DFT results

MoGaCs2F6 (space group Fm-3m, No. 225) / r²SCAN+U / E_form: -2.70 eV per atom